Computed values

Formula	Symmetry	Method	Remark	Formation energy per atom [eV atom⁻¹]
CaInN	P4/nmm	TM	-	-0.59
MnAu5	P-62m	r²SCAN+rVV10	-	-0.14
AgCuIn₂S₂Te₂	C2	MACE-MPA-0 (machine-learned potential)	-	-0.36
Ag2CuAsSe4	I-4	PET-MAD-S 1.6 (machine-learned potential)	-	-0.14
AsCu₃Te₄	I-42m	DFT-HSE06	-	-0.13
Bi₃Ga₅InP₃	P3m1	DFT-r2SCAN	-	-0.10
AlAuGa₂Ir₂Ti₃	Amm2	DFT (LDA)	doubtful: it includes the strain energy of another functional's geometry	-0.72
Al₃As₂P	P3m1	DFT-HSE06	-	-0.66
InO₄Ta	Cmmm	DFT (LDA)	-	-2.68
Ba₂O₆RuSr	R-3	DFT-PBEsol	not the ground state	-2.21
AgO₂Rb₅Te	P4/mmm	AM05	doubtful: it includes the strain energy of another functional's geometry	-0.93
Sn3Si2Ge4C3	Cm	LAK	doubtful: it includes the strain energy of another functional's geometry	0.43
ordered MoS₁.₅Se₀.₅	Pm	r²SCAN+rVV10	-	-0.84
As₂O₂Se	I4/mmm	DFT-HSE06	doubtful: it includes the strain energy of another functional's geometry	-0.36
ordered HfGa₀.₅Al₁.₅	R-3m	WC	-	-0.46
ordered AlTe₀.₅Se₀.₅	P-6m2	r²SCAN+D4	-	-0.60
Cu₄InSc	F-43m	SevenNet-0 (machine-learned potential)	-	-0.27
CaGa₂O₆Ti	R3	DFT-PBEsol	-	-2.50
AlCaNi₃Zn	P2/m	DFT-HSE06	-	-0.32
ScPt2Ga	I4/mmm	PET-MAD-S 1.6 (machine-learned potential)	-	-1.07
Mn₂Sb₂Yb	P-3m1	MACE-MPA-0 (machine-learned potential)	not the ground state	-0.22
NbSiW	Fmmm	DFT-PBEsol	-	-0.41
B₃PSb₂	P3m1	LAK	doubtful: it includes the strain energy of another functional's geometry	0.23
Ba2InO3F	P4/nmm	r²SCAN+rVV10	doubtful: it includes the strain energy of another functional's geometry	-2.91